Computed values

monoclinic Rb5ThO5 (rubidium thorium oxide) (C2/m); r2SCAN meta-GGA; free-carrier plasma frequency 0.68 eV; root-mean-square Fermi velocity 0.67 ×10⁵ m/s; figure of merit ρ0λ 80.0 ×10⁻¹⁶ Ω m²; minimum plasma frequency 0.31 eV; largest intraband plasma frequency 0.98 eV; figure of merit ρλ along the optimal transport axis 43.6 ×10⁻¹⁶ Ω m²
La2Pt3SnGe4 (P-4m2); r2SCAN meta-GGA; free-carrier plasma frequency 3.79 eV; root-mean-square Fermi velocity 6.21 ×10⁵ m/s; figure of merit ρ0λ 23.1 ×10⁻¹⁶ Ω m²; minimum plasma frequency 2.21 eV; largest intraband plasma frequency 4.37 eV; figure of merit ρλ along the optimal transport axis 17.8 ×10⁻¹⁶ Ω m²
trigonal Ti2TaS6 (titanium tantalum sulfide) (P-31m); r2SCAN+rVV10; free-carrier plasma frequency 2.88 eV; root-mean-square Fermi velocity 3.94 ×10⁵ m/s; figure of merit ρ0λ 24.6 ×10⁻¹⁶ Ω m²; minimum plasma frequency 1.19 eV; largest intraband plasma frequency 3.42 eV; figure of merit ρλ along the optimal transport axis 17.6 ×10⁻¹⁶ Ω m²
tetragonal Sr-Ir-Zn-Sn compound Sr2Ir4ZnSn3 (P-4m2); r2SCAN meta-GGA; free-carrier plasma frequency 3.51 eV; root-mean-square Fermi velocity 5.23 ×10⁵ m/s; figure of merit ρ0λ 21.2 ×10⁻¹⁶ Ω m²; minimum plasma frequency 2.95 eV; largest intraband plasma frequency 3.76 eV; figure of merit ρλ along the optimal transport axis 18.4 ×10⁻¹⁶ Ω m²
orthorhombic NiInO3 (nickel indium oxide) (Pnma); r2SCAN+U; free-carrier plasma frequency 2.01 eV; root-mean-square Fermi velocity 3.52 ×10⁵ m/s; figure of merit ρ0λ 45.4 ×10⁻¹⁶ Ω m²; minimum plasma frequency 1.92 eV; largest intraband plasma frequency 2.14 eV; figure of merit ρλ along the optimal transport axis 40.4 ×10⁻¹⁶ Ω m²
monoclinic Ni-Cu-Zn compound Ni3Cu2Zn4 (C2/m); r2SCAN meta-GGA; free-carrier plasma frequency 5.93 eV; root-mean-square Fermi velocity 6.35 ×10⁵ m/s; figure of merit ρ0λ 9.28 ×10⁻¹⁶ Ω m²; minimum plasma frequency 5.05 eV; largest intraband plasma frequency 6.68 eV; figure of merit ρλ along the optimal transport axis 7.52 ×10⁻¹⁶ Ω m²
tetragonal Pt-Zn-Ga compound Pt12Zn3Ga (P4/mmm); r2SCAN meta-GGA; free-carrier plasma frequency 5.10 eV; root-mean-square Fermi velocity 4.26 ×10⁵ m/s; figure of merit ρ0λ 8.85 ×10⁻¹⁶ Ω m²; minimum plasma frequency 4.36 eV; largest intraband plasma frequency 5.43 eV; figure of merit ρλ along the optimal transport axis 7.92 ×10⁻¹⁶ Ω m²
rhombohedral Bi4Co6O19 (bismuth cobalt oxide) (R3); r2SCAN+U; free-carrier plasma frequency 0.65 eV; root-mean-square Fermi velocity 0.96 ×10⁵ m/s; figure of merit ρ0λ 120 ×10⁻¹⁶ Ω m²; minimum plasma frequency 0.58 eV; largest intraband plasma frequency 0.76 eV; figure of merit ρλ along the optimal transport axis 87.2 ×10⁻¹⁶ Ω m²